Calculated properties

## a Si vacancy near the interface of SiO2 on Si0.75Ge0.25(110) strained to Si, 6.7 Å into the Si0.75Ge0.25 from interface 1, at a site bonded to 2 Ge + 2 Si
HISS results
remark: one site in one model; shallow levels aren't counted
thermodynamically stable charge state for EF at the Si0.75Ge0.25 valence band maximum: 0.00 e
favored charge state under n-type-limit conditions, EF = EC of Si0.75Ge0.25: -2 e

## ferroelectric LiTaO3 (R3c), Nb on Li's site
HSE06 results
remark: less sure for a partly filled d or f shell; the host's gap is unsure
trap level Et − Ev (4+/3+): 3.79 eV
trap depth Ec − Et (4+/3+): 1.64 eV

## α-quartz SiO2, Hf_{Si}–S_{O} pair, -1 charge state, S = 1/2, symmetry close to C1
HSE06 results
remark: this charge is never the stable one
sum of Hf atomic spin populations: 0.41 electrons
sum of O atomic spin populations: 0.25 electrons
sum of S atomic spin populations: 0.12 electrons
sum of Si atomic spin populations: 0.22 electrons

## PF3 adsorbed on Si-terminated MnP-type RhSi(011) (axes b < a < c) precovered with 15.2 Si per nm², A = 1.58 nm²
r²SCAN+rVV10//rev-vdW-DF2 results
remark: the same calculation in rev-vdW-DF2 missed its lab check on clean surfaces
adsorbate binding energy (negative = attractive): -0.37 eV

## rhombohedral perovskite LaAlO3, Co_{i} center
r²SCAN with HSE06 band edges results
remark: a lower state may be missing
zero-phonon energy for electron capture at a centre of charge +2: 3.30 eV
Franck-Condon shift dFC for capture of an electron by a center of charge +2: 1.01 eV
average phonon energy for electron capture in charge state +2: 67 meV
Huang–Rhys factor S (lower bound, electron capture, q = +2): 15.0
classical energy barrier to non-radiative electron capture by the defect in charge state +2: 1.29 eV
photoluminescence linewidth at 300 K for recombination of a conduction-band electron with the defect in charge state +2: 0.66 eV

## clean AlAs(001) c(4×4)β, reaction SiH4(g) → SiH3* + H* (dissociative adsorption) at the two atoms of one dimer (bare As and bare As), dimer at the middle position of its block, surface cell of 1.28 nm²
rev-vdW-DF2//r²SCAN+rVV10 results
remark: not checked against measurements
E(pre-reaction complex) − E(surface) − E(gas-phase reactant): -0.20 eV

## amorphous In-Zn-O with In:Zn = 1:2, O atom (bonded to 3 In and 1 Zn; 2.86 Å from the defect) at interstitial H (charge +1; as a hydroxyl; nearest metals Zn at 2.3 Å, Zn at 2.4 Å, Zn at 2.6 Å, Zn at 2.6 Å and Zn at 2.6 Å)
LAK on r²SCAN geometries results
remark: such values missed their lab check; a learned potential made the glass; the sign means little, as η is near 1
oxygen-17 quadrupolar coupling C_Q: -2.17 MHz

## hydrogenated amorphous silicon (a-Si:H) containing 10% hydrogen (H12Si108 supercell), reaction Si-H + NH3 → Si-NH2 + H2 of one molecule with one Si-H bond, a single Si–H bond, 1.51 Å, chosen for a low product, whose attacked Si has 1 H and 3 Si nearest neighbours and whose leaving H has 1 Si
rev-vdW-DF2 on r²SCAN+rVV10 geometries results
remark: barely checked against measurements; a learned potential made the glass; some cells of the glass have a lower form; probably about 0.2 eV too low, to judge by coupled cluster on molecules; the highest of 2 saddles
relative TS energy ΔETS (w.r.t. the gas-phase reactant and guest-free glass): 0.73 eV

## GaN, Fe_{Ga}–Li_{Ga} pair, charge 0, spin 5/2, about C1 symmetry, nucleus: Ga with 4 N at 1.93 to 1.95 Å, 5.54 Å from the atom with the most spin
r²SCAN on HSE06 geometries results
remark: the ground state is unsure; may be spin-contaminated; the isotropic part lacks core polarization; in a test radical the isotropic part was over 25% off the all-electron value
isotropic hf interaction constant a of ⁶⁹Ga: -19.4 MHz
axial hyperfine coupling constant b of ⁶⁹Ga (with A∥ = a + 2b): 0.31 MHz

## ordered Mg0.5Zn0.5Se (P-4m2, tetragonal), P_{Mg} center, atomically ordered alloy, growth limit most favourable to defect formation, phosphorus and magnesium chemical potentials of 0 and -2.6 eV, respectively, measured from the elements
r²SCAN+rVV10 with HSE06 band edges results
remark: an unsure finite-size correction; not checked against measurements
formation energy at the VBM for charge state +3: -0.45 eV

## the reaction chd* → cyclo[CH2CHCHCHCHCH]* + H* on Rh(111) precovered with 1.9 (Cp) per nm², 1.57 nm² cell, chd: 1,3-cyclohexadiene
harmonic transition-state theory on optB88-vdW//rev-vdW-DF2 results
remark: the same calculation in rev-vdW-DF2 missed its lab check on clean surfaces' barriers; may be too fast, as any rise to the separated fragments isn't counted
log10 of the rate constant of the forward reaction in s⁻¹ at 200 °C: 9.1
log10 of the rate constant of the forward reaction in s⁻¹ at 300 °C: 9.8
log10 of the rate constant of the forward reaction in s⁻¹ at 400 °C: 10.3

## NiF2(110), reaction Ni(OCH3)* + F* + Si(CH3)3(OCH3)(g) → Ni(OCH3)2* + SiF(CH3)3(g) at a top Ni atom (originally bonded to 5 F), cell area 1.20 nm²
r²SCAN+rVV10 results
remark: not checked against measurements
reaction energy of the ligand's uptake: -0.39 eV

## Nb at the Rh(111)/α-quartz SiO2(0001) coincidence interface with O-terminated SiO2, substituting for Rh 1.4 Å from the interface plane, towards the SiO2, one solute atom per 0.81 nm², matched at 13:4 surface cells, rotated by 13.9°, SiO2 strained by -1.5% and -1.5%
r²SCAN results
remark: not checked against measurements; an idealized interface, with no sites tried inside the SiO2; may depend strongly on the coverage
ΔE_seg (bulk Rh substitutional reference, negative = exothermic segregation): -2.36 eV

## reaction Cu(hfac)* + H* → Cu* + Hhfac* on Al/Cu-terminated η2-CuAl(001) (axes b < c < a), Hhfac: hexafluoroacetylacetone (enol), hfac: hexafluoroacetylacetonate
r²SCAN+rVV10//rev-vdW-DF2 results
remark: the same calculation in rev-vdW-DF2 missed its lab check; the saddle is only one stage's, and another may be higher; DFT didn't follow the whole path
energy barrier measured from the isolated adsorbed reactants: 1.51 eV

## O dangling bond (backed by three Hf) with added H near the interface of amorphous HfO2 on monolayer MoS2, 1.5 Å from interface 2 on the amorphous HfO2 side
HSE06+D3(BJ) results
remark: one site in one model; the defect moves or rebonds away from this site; a lower structure may be missing; not checked against measurements
passivation energy relative to a free H atom (positive for binding), EF at the valence-band edge of monolayer MoS2: 4.18 eV

## Si–H oxidation in Si(SiH3)3–H (Si cluster model) by HOCl(aq), single-step oxidation in 1 M etchant, 3 extra water molecules treated explicitly
ωB97M-V/C-PCM//B3LYP-D4 results
remark: this method missed its lab check
Gibbs energy of the transition state relative to the separated reactants (Si-O forms, H-O forms, Si-H breaks, O-Cl breaks and H transfer, 25 °C): 154.9 kJ/mol